free-standing ZrO2 slab (parent phase: monoclinic P21/c, orientation: (-111), cation layers: 6), 2 H2O per side, doping 2 Al_Zr and 1 V_O per 44 Å² cell, dopants in the cation layer under the surface one by r²SCAN+rVV10 (remark: this method missed its lab check) => segregation energy from the film's middle (negative if favorable) -0.435 eV per Al
unsupported (110) slab of rutile TiO2 (space group P42/mnm) containing 6 cation layers, 2x1 cell, bare film, Al-doped at 1 Ti sites with 1 interstitial H, cell area 38 Å², dopants in the 2nd cation layer by LDA on r²SCAN+rVV10 geometries (remark: the same calculation in r2SCAN+rVV10 missed its lab check) => segregation energy from the film's middle (negative if favorable) -0.161 eV per Al